Simulation summary

LAK on r2SCAN geometries gives an O atom (bonded to 1 In and 3 Zn; 3.91 Å from the defect) at interstitial H (charge +1; as a hydroxyl; nearest metals Zn at 2.4 Å, Zn at 2.6 Å, Zn at 2.6 Å, Zn at 2.8 Å and Zn at 2.9 Å) in amorphous In-Zn oxide (In:Zn = 1:5) (remark: such values missed their lab check; a learned potential made the glass; includes a lasting rearrangement of the glass) a C_Q(¹⁷O) of -2.11 MHz.
DFT-r2SCAN gives W_Si at the Si core of the basal-plane 90° Shockley partial dislocation in SiC (silicon carbide) in P63mc (4H polytype, Burgers vector 1/3⟨1-100⟩, line along ⟨11-20⟩, glide plane (0001), core structure: glide set, with the double-period reconstruction, one defect per 12.3 Å of line) (remark: this method missed its lab check in Si) a binding energy to the dislocation (positive = attractive) at a Fermi level 0.48 eV above the VBM of 0.86 eV and a binding energy to the dislocation (positive = attractive) at a Fermi level 2.4 eV above the VBM of 1.27 eV.